Al4Te2SeS in R3m by LDA → hole mass (harmonic mean over directions) 0.328 m_e
RbLiTeO4 in I-4 by AM05 (remark: doubtful) → hole mass (harmonic mean over directions) 4.180 m_e
BeZnGe2As4 in I-4 by PBEsol → hole mass (harmonic mean over directions) 0.124 m_e, shear modulus (Hill average) 46.17 GPa, Young's modulus (Hill average) 114.1 GPa, highest zone-centre vibration of the computed cell 517.2 cm⁻¹, energy of mixing from ZnGeAs2 and BeGeAs2 in the I-42d structure 8.747 meV/atom, Poisson's ratio (Hill average) 0.235
KTlLi4Nb2S8 in Pm by vdW-DF-C09 → hole mass (harmonic mean over directions) 1.542 m_e
Ba3Sr3S2Se4 in C2 by HISS → hole mass (harmonic mean over directions) 0.567 m_e, shear modulus (Hill average) 27.52 GPa, Young's modulus (Hill average) 68.46 GPa, highest zone-centre vibration of the computed cell 203.6 cm⁻¹, energy of mixing from Ba3SSe2 and Sr3SSe2 in the Immm structure 16.34 meV/atom, Poisson's ratio (Hill average) 0.244
K2ZnSiTe4 in I-42m by PBEsol → hole mass (harmonic mean over directions) 0.575 m_e, shear modulus (Hill average) 12.12 GPa, Young's modulus (Hill average) 30.49 GPa, elastic constant C11 34.16 GPa, elastic constant C12 14.44 GPa, elastic constant C13 9.00 GPa
SrCaPbSnO6 in Pc by HSE06 (remark: doubtful) → hole mass (harmonic mean over directions) 1.091 m_e
Sb3ScSe2S2Te2 in Cm by rVV10 (remark: doubtful) → hole mass (harmonic mean over directions) 1.177 m_e